Formula	System	Theory	Remark	Shift of the electron barrier (positive if the effective work function rises) [eV]
Al on N's site in a stack of monoclinic HfO2(010) between TiN(001) electrodes with 7.5 more O per nm²	in the electrode's outer plane at interface 1, at a site bonded to 5 Ti, 9.4×10¹³ per cm²	HSE06	one site in one model; the defect moves or rebonds away from this site; includes another atom's leaving its site; includes a wider rearrangement of the stack; only its sign was checked against measurements	-0.29
O interstitial in an electrode/dielectric/electrode stack of (010)-oriented monoclinic ZrO₂ between TiN(001)	2.0 Å from the electrode's outer plane at interface 1, 9.2×10¹³ per cm²	HSE06	one site in one model; the defect moves or rebonds away from this site; only its sign was checked against measurements	0.27
V_O in an o-phase Hf₀.₅Zr₀.₅O₂ MIM capacitor (TiN(111) electrodes, 5.6 added O per nm²)	1.5 Å from the electrode's outer plane at interface 1, at a site bonded to 2 Hf + 3 Ti, 6.3×10¹³ per cm²	r2SCAN	one site in one model; the defect moves or rebonds away from this site; the oxide holds a little charge at the Fermi level; only its sign was checked against measurements	0.12
interstitial O in a stack of monoclinic HfO2(010) between W(110) electrodes with 5.6 more O per nm²	3.5 Å inside the electrode from interface 1, 9.4×10¹³ per cm²	HSE06	one site in one model; includes a wider rearrangement of the stack; only its sign was checked against measurements	0.01